DFT results

| formula | symmetry | case | functional | remark | interstitial B–vacancy binding energy without zero-point correction (positive = attractive) [eV] | E_b of interstitial B to the vacancy (with ZPE, E_b > 0 for attraction) [eV] |
|---|---|---|---|---|---|---|
| Ti2CN | I41/amd | B bound to the N vacancy, B next to 6 Ti, one C atom moved from its own site to a site of N | r²SCAN | not checked against measurements | 3.80 | 3.83 |